With optB88-vdW//rev-vdW-DF2, we obtain for the reaction CH3N(C)CH2CNCH3* → CH3N(C)CH2CNCH2* + H* on Co(0001) (remark: the same calculation in rev-vdW-DF2 missed its lab check) an energy barrier for the surface reaction from the adsorbed initial state of 1.12 eV.
Calculations on O transfer from adsorbed cyclo[CH(O)CHCH2CH2CHCH] to the Rh(211) surface to form adsorbed chd (chd: 1,3-cyclohexadiene) with RPBE//rev-vdW-DF2 yield an energy barrier for the surface reaction from the adsorbed initial state of 0.51 eV.
Calculations on the reaction Ru(PhEt)(chd)* → Ru(PhEt)* + chd* on Ru(10-15) (PhEt: ethylbenzene, chd: 1,3-cyclohexadiene) with r2SCAN+rVV10//rev-vdW-DF2 (remark: the same calculation in rev-vdW-DF2 missed its lab check; a bond is so stretched that an adsorbate may be little more than its pieces) yield an energy barrier for the surface reaction from the adsorbed initial state of 0.51 eV.
Calculations on CCCHCHCHCO(ads) → CCHCHCHCC(ads) + O(ads) on the Cu(111) surface with optB88-vdW//rev-vdW-DF2 (remark: the same calculation in rev-vdW-DF2 missed its lab check) yield an energy barrier for the surface reaction from the adsorbed initial state of 1.23 eV.
Calculations on CH3I(ads) → CH3(ads) + I(ads) on the Mo(111) surface with rev-vdW-DF2 (remark: this method missed its lab check) yield an energy barrier for the surface reaction from the adsorbed initial state of 0.08 eV and an apparent activation energy relative to the gas-phase reactant of -1.07 eV.
With optB88-vdW//rev-vdW-DF2, we obtain for the reaction NiCl* → Ni* + Cl* on Ni/Si-terminated NiSi(111) (remark: the same calculation in rev-vdW-DF2 missed its lab check; the saddle has no imaginary mode on a rigid slab; the surface itself rearranges; the barrier may be too low, as DFT didn't follow the whole path) an energy barrier for the surface reaction from the adsorbed initial state of 0.61 eV.
Calculations on the reaction AlBrCl* → AlCl* + Br* on Al-terminated Al3Ti(110) with r2SCAN+rVV10//rev-vdW-DF2 (remark: the same calculation in rev-vdW-DF2 missed its lab check) yield an energy barrier for the surface reaction from the adsorbed initial state of 0.32 eV.
With optB88-vdW//rev-vdW-DF2, we obtain for the reaction CH3OH* → CH3* + OH* on Al/Ni-terminated NiAl(110) (remark: the same calculation in rev-vdW-DF2 missed its lab check; a structure isn't fully relaxed) an energy barrier for the surface reaction from the adsorbed initial state of 1.25 eV and an apparent activation energy relative to the gas-phase reactant of 0.49 eV.